Computed values

- Mg6CuGa2 in P-62m: HSE06 bulk modulus 50 GPa